Simulation summary

Within r2SCAN+U, hexagonal barium iron niobate (space group P63/mmc) (at 300 K) is found to have a cubic forces at classical thermal displacements percent of harmonic of 14, a four phonon percent of heat carrying phonons scattering of 7 and a tunnelling percent of conductivity of 21. orthorhombic Al5O3N3 (space group Pmm2) was studied in r²SCAN, where its vibrational free energy (50 K) equals 96 meV/atom, its vibrational free energy (100 K) equals 95 meV/atom, its vibrational free energy (200 K) equals 91 meV/atom, its vibrational free energy (298 K) equals 83 meV/atom, its vibrational free energy (600 K) equals 26 meV/atom and its vibrational free energy (1000 K) equals -102 meV/atom.